Calculated properties

crystal; symmetry; case; method; remark; result
NaAgLiSb; P63mc; -; r2SCAN meta-GGA; -; highest zone-centre vibration of the computed cell 328.7 cm⁻¹
monoclinic InGa2AlAsP3; Cm, monoclinic; -; r2SCAN meta-GGA; -; "highest zone-centre vibration of the computed cell 411.6 cm⁻¹; energy of mixing from InGa2AlP4 and InGa2AlAs4 in the P-42m structure 5.360 meV/atom"
cubic Cs2CoCl6; Fm-3m, cubic; -; r2SCAN meta-GGA; doubtful: the cells may be in different spin or electronic states, so their differences needn't come from the stated change; highest zone-centre vibration of the computed cell 314.9 cm⁻¹
triclinic Cs2V2TeSSe4; P1, triclinic; -; r2SCAN meta-GGA; -; "highest zone-centre vibration of the computed cell 447.2 cm⁻¹; energy of mixing from CsVSSe2 and CsVTeSe2 in the P-1 structure 25.18 meV/atom"
W2Al2SO7; Imm2; -; PET-OMAD-S (machine-learned potential); -; highest zone-centre vibration of the computed cell 807.0 cm⁻¹
cubic Cs2NaAsCl6; Fm-3m, cubic; -; DFT (PBEsol); -; highest zone-centre vibration of the computed cell 278.8 cm⁻¹
MgTiO3; Pm-3m; -; LDA+U; -; highest zone-centre vibration of the computed cell 959.4 cm⁻¹
cubic Mg3CdS4; P-43m, cubic; -; DFT (PBEsol); -; highest zone-centre vibration of the computed cell 338.2 cm⁻¹
Cs4Sn4BrCl11; Pm; -; HSE06 hybrid DFT; -; highest zone-centre vibration of the computed cell 278.0 cm⁻¹
orthorhombic SrCaNi2C2; Fmmm, orthorhombic; -; PET-OMat-S (machine-learned potential); -; "highest zone-centre vibration of the computed cell 780.6 cm⁻¹; energy of mixing from CaNiC and SrNiC in the P42/mmc structure 12.45 meV/atom"
tetragonal IrPt4; I4/m, tetragonal; -; SevenNet-0 (machine-learned potential); -; highest zone-centre vibration of the computed cell 143.1 cm⁻¹
monoclinic MgFe2O3; C2/m, monoclinic; pressurized to 3 GPa; r2SCAN meta-GGA; not the ground state; "highest zone-centre vibration of the computed cell 546.1 cm⁻¹; largest spin moment on one atom 3.485 μB"